First-principles data

Ge$_2$Bi$_2$SeTe$_4$ (space group Cm), (001) in-plane biaxial strain of +2% by DFT (PBEsol) -> distance from selenium to the furthest atom in its first coordination sphere 3.087 Å, ε$_{zz}$ (z normal to the (001) plane) -0.714 %
BiSbSe$_3$ (space group Cm), at p = 4.5 GPa by PBE+D3(BJ) -> distance from selenium to the furthest atom in its first coordination sphere 3.010 Å, volume strain ε$_V$ -9.654 %
Pb$_2$MgSSe$_2$ (space group Immm), (010) in-plane biaxial strain of +1% by DFT (PBEsol) -> distance from selenium to the furthest atom in its first coordination sphere 3.167 Å, ε$_{zz}$ (z normal to the (010) plane) -0.260 %
SbSeS (space group C2/m), at p = 0.5 GPa by PBE+D3(BJ) -> distance from selenium to the furthest atom in its first coordination sphere 2.816 Å, volume strain ε$_V$ -1.549 %
SnSe$_2$ (space group Ibam), uniaxial strain ε = +0.5% along [100] by r²SCAN+D3(BJ) -> distance from selenium to the furthest atom in its first coordination sphere 2.553 Å
HgSnSeTe (space group Ima2), at p = 6 GPa by DFT (PBE) -> distance from selenium to the furthest atom in its first coordination sphere 3.002 Å, volume strain ε$_V$ -16.23 %
GeSbSe (space group Pnna), (001) in-plane biaxial strain of +0.75% by PBE+D3(BJ) -> distance from selenium to the furthest atom in its first coordination sphere 2.411 Å, ε$_{zz}$ (z normal to the (001) plane) -0.908 %
SbGaSe$_2$Te (space group Cm), (100) in-plane biaxial strain of -1% by PBE+D3(BJ) -> distance from selenium to the furthest atom in its first coordination sphere 2.929 Å, ε$_{zz}$ (z normal to the (100) plane) 1.149 %
ordered SnS$_{1.25}$Se$_{0.75}$ (space group Cm), uniaxial strain ε = -3.6% along [010] by DFT (PBEsol) -> distance from selenium to the furthest atom in its first coordination sphere 2.699 Å, mean transverse strain ε$_{trans}$ 0.787 %
SnPbGe$_2$Se$_4$ (space group Pm), (001) in-plane biaxial strain of +1.5% by rVV10 -> distance from selenium to the furthest atom in its first coordination sphere 3.517 Å, ε$_{zz}$ (z normal to the (001) plane) -0.809 %
ordered AlSe$_{0.5}$S$_{0.5}$ (space group Pmn2$_1$), uniaxial strain ε = +0.5% along [001] by DFT (PBE) -> distance from selenium to the furthest atom in its first coordination sphere 2.480 Å, mean transverse strain ε$_{trans}$ -0.228 %
Sn$_2$PtS$_3$Se$_3$ (space group Cm), (001) in-plane biaxial strain of +2.4% by r²SCAN+rVV10 -> distance from selenium to the furthest atom in its first coordination sphere 2.712 Å, ε$_{zz}$ (z normal to the (001) plane) -3.181 %
MnSe (space group Cmc21), +1% uniaxial strain along [010] by DFT (PBEsol) -> distance from selenium to the furthest atom in its first coordination sphere 2.473 Å, mean transverse strain ε$_{trans}$ -0.360 %
Bi$_2$Sc$_2$Se$_3$Te$_3$ (space group Cm), at p = 1.5 GPa by PBE+D3(BJ) -> distance from selenium to the furthest atom in its first coordination sphere 3.263 Å, volume strain ε$_V$ -6.171 %
ZrVSe4 (space group Pc), -2.4% biaxial strain in the (001) plane by DFT (PBEsol) -> distance from selenium to the furthest atom in its first coordination sphere 2.707 Å, ε$_{zz}$ (z normal to the (001) plane) 2.280 %
ordered Sn$_{0.2}$Ge$_{0.8}$Se (space group Cm), (001) in-plane biaxial strain of -3% by DFT (PBEsol) -> distance from selenium to the furthest atom in its first coordination sphere 3.049 Å, ε$_{zz}$ (z normal to the (001) plane) 3.845 %